Computed values

Calculations on a surface Ru atom (bonded to 6 Al and 4 Ru, and to S of the adsorbate; 0.1 Å above the adsorbate-free surface's top heavy atom) beside reacted EtSH (split into C2H5S (on Ru) and H (on Ru)) on pristine RuAl(110) (coverage 1.00 per nm²) with RPBE ΔSCF on r2SCAN+rVV10 geometries (remark: its lab check passed, but had no case like this; other products may be lower) yield a Ru 3d5/2 chemical shift referenced to the substrate's own Ru 3d5/2 line of 0.30 eV.